Simulation summary

Within r2SCAN, ordered Hf$_{0.5}$Zr$_{0.5}$N in P6$_{3}$/mmc, #194 is found to have a CIELAB lightness L* of 85, an a* of 0.00, a color parameter b* of 7 and a C* of 7.